Formula  Symmetry  Functional  Remark  Top optical phonon [cm-1]
zinc beryllium sulfide (ZnBeS2)  R3m  DFT-r2SCAN  without LO-TO splitting  572
calcium scandium ruthenium oxide (CaScRuO6)  P-31c  DFT-r2SCAN  without LO-TO splitting  723
yttrium copper germanide (YCu2Ge2)  I4/mmm  DFT-r2SCAN  without LO-TO splitting  265
AgRh(PO4)2  P-1  DFT-r2SCAN  without LO-TO splitting  1100